Simulation summary

Within PBEsol ΔSCF on HSE06 geometries, a Zn atom (bonded to 4 O at 1.87 to 2.26 Å; 2.3 Å from the defect's centre; 0.8 Å into the amorphous InGa3Zn2O8 from the interface) at a Ga vacancy with added 2 H (charge -1; 2.4 Å into the amorphous InGa3Zn2O8 from the interface) in a stack of amorphous Al2O3/amorphous InGa3Zn2O8 heterostructure (remark: atoms' shifts narrowly missed their lab check; one small model of the interface; includes a wider rearrangement of the stack) is found to have a Zn 2p core-level shift (CLS) referenced to the same atom in the defect-free cell of -0.45 eV, a Zn 2p ΔBE, initial-state part (with defect minus without, same atom) of -0.54 eV and a core-hole screening contribution to the Zn 2p shift with respect to the same atom in the absence of the defect of 0.09 eV.
Within LAK ΔSCF on r2SCAN geometries, a Zn atom (neighbours O at 1.95, 1.96 and 2.03 Å; H at 1.70 Å; nearest metal Zn at 2.68 Å; 1.7 Å from the defect) at interstitial H (charge -1; as H on metal; nearest metals Zn at 1.7 Å, In at 1.9 Å, Zn at 2.5 Å, In at 2.9 Å and Zn at 3.2 Å) in amorphous In-Ga-Zn-O (In:Ga:Zn = 1:1:4) (remark: not checked against measurements; a learned potential made the glass; usually not the lowest form at this charge; without the cell's charged background, about 0.2 eV higher per unit of positive charge) is found to have a ΔBE(Zn 2p) relative to the Zn mean in the defect-free film of 0.47 eV.
Within LAK ΔSCF on r2SCAN geometries, a Zn atom (neighbours O at 1.96, 2.01 and 2.04 Å; H at 1.69 Å; nearest metal In at 3.10 Å; 1.69 Å from the defect) at an O vacancy holding two H (charge 0; as two H on metals; the missing O was bonded to 2 In and 2 Zn; nearest metals Zn at 1.9 Å, In at 2.2 Å, Zn at 2.5 Å, In at 2.5 Å and Zn at 3.0 Å) in amorphous In-Ga-Zn-O (In:Ga:Zn = 3:1:1) (remark: not checked against measurements; a learned potential made the glass) is found to have a ΔBE(Zn 2p) relative to the Zn mean in the defect-free film of -0.02 eV.
Within HSE06 ΔSCF on r2SCAN geometries, a Zn atom (with a share of the trapped electrons; neighbours O at 1.92, 1.92 and 1.98 Å; nearest metal Ga at 2.51 Å; 4.36 Å from the defect) at an O vacancy holding one H (charge -1; as H on metal; the missing O was bonded to 2 In, 1 Ga and 1 Zn; nearest metals In at 2.0 Å, In at 2.2 Å, Ga at 2.2 Å, Zn at 2.3 Å and Ga at 3.5 Å) in amorphous In-Ga-Zn-O (In:Ga:Zn = 1:3:2) (remark: not checked against measurements; a learned potential made the glass; metals trap two of the electrons, and in HSE06 such forms are almost never as stable as charge +1; without the cell's charged background, about 0.2 eV higher per unit of positive charge) is found to have a ΔBE(Zn 2p) relative to the Zn mean in the defect-free film of 0.21 eV.